NiGe2 [Cmce, #64], -1% isotropic strain within the (010) plane | optB88-vdW | density of states within about 0.4 eV of the Fermi energy 0.364 states/eV per atom
ordered Hg0.6Cd0.4Te [R-3m, #166] | PBEsol | average volume per atom 27.2 Å³/atom
UCs2O2Cl4 [C2/m, #12] | r2SCAN | static ε_r 6.1
Ni2Pt2CoFe [P-6m2, #187], pressure: 2 GPa | PBEsol | ΔV/V -0.823 %
CaAl2 [R-3m], on the lattice of CaSn2 | AM05 | density of states within about 0.2 eV of the Fermi energy 1.007 states/eV per atom | mean Fermi velocity ⟨v_F⟩ 4.044 10⁵ m/s
RuNiLaGe2 [P4/nmm, #129] | PBEsol | formation enthalpy -0.71 eV atom⁻¹
Co3Zr2Y [P4/mmm, #123] | MS2 | spin polarization around the Fermi energy 46.87 %
ordered Zn0.2Cd0.8S0.8Se0.2 [P1, #1], uniaxial [010] strain of -1% | HSE06 | distance from S to its farthest first-shell neighbor 2.555 Å | average transverse strain 0.337 %